Simulation summary

formula  space group  case  functional  remark  result
CdHgZn3Se5  Imm2  +3% biaxial strain in the (001) plane  DFT (PBEsol)  -  hole conductivity effective mass (directional harmonic mean) 0.124 mₑ; energy relative to the unstrained structure 7.539 meV per atom; avg. in-plane stress (+ = tension) 1.648 GPa
BaNiTe2O8  R-3, #148  moments aligned in the same direction  HLE16  -  total magnetic moment per atom 0.17 Bohr magnetons per atom
GdNiO2  P4/mmm, #123  -  HSE06 hybrid DFT  -  transverse wave speed c_T in a polycrystalline solid 2.877 km/s; Debye temperature from elastic constants 418.6 K
GdCoPbSi2  Aem2  at 2.5 GPa  DFT (PBEsol)  -  longest center-to-vertex distance in the Gd coordination polyhedron 3.463 Å; relative change in volume ΔV/V_0 -2.418 %
Cd5SnS5Se  Pm, #6  -  PET-OMat-S (machine-learned potential)  -  Voigt–Reuss–Hill shear modulus 28.98 GPa; E_VRH 74.92 GPa; ν_H 0.293; polycrystalline longitudinal sound velocity 4.131 km/s; transverse wave speed c_T in a polycrystalline solid 2.236 km/s; Debye temperature from elastic constants 265.3 K
Hg4Zn2Se5Te  P3m1  -  PET-MAD-S 1.6 (machine-learned potential)  -  volume per atom 28.3 Å3/atom
ordered GeS0.5Te0.5  R3m, #160  +0.75% isotropic strain within the (0001) plane  optB86b-vdW  -  volume per atom 23.9 Å3/atom
HfZr2PdNi3Sb4  Pm, #6  -1.6% isotropic strain within the (001) plane  PET-OMat-S (machine-learned potential)  -  energy relative to the unstrained structure 4.758 meV per atom; avg. in-plane stress (+ = tension) -2.496 GPa
C20H10N2  P-1, #2  -  TASK  -  m_e* 3.43 mₑ
Cd6Cu  R-3, #148  -  HSE12s  -  calculated energy band gap 0.00 eV
TiRhCoGa  F-43m, #216  -  DFT (PBEsol)  not the ground state  density of electronic states g(E) within roughly 0.2 eV on either side of the Fermi level 0.597 states/eV per atom; average Fermi velocity 2.617 10⁵ m/s; spin polarisation in the vicinity of the Fermi level 40.59 %; Voigt–Reuss–Hill shear modulus 58.74 GPa; E_VRH 160.7 GPa; elastic constant C11 234.1 GPa
Fe2Ni7  P-31m, #162  -  EAM (force field)  -  compression modulus 163 GPa
lithium gallate  R-3m, #166  -  DFT (PBEsol)  -  m_e* 0.33 mₑ
ordered NbS1.5Te0.5  -  freestanding sheet  GAM  doubtful  vacuum work function 5.71 eV
Cs2AuP  Cmcm, #63  -  DFT (PBEsol)  without LO-TO splitting  ω_max(Γ) 300 cm^-1
CuFeBi  P4/nmm  -0.8% uniaxial strain along [001]  HSE06 hybrid DFT  -  density of electronic states g(E) within roughly 0.2 eV on either side of the Fermi level 0.251 states/eV per atom; spin polarisation in the vicinity of the Fermi level 3.02 %; largest on-site spin moment 3.083 μB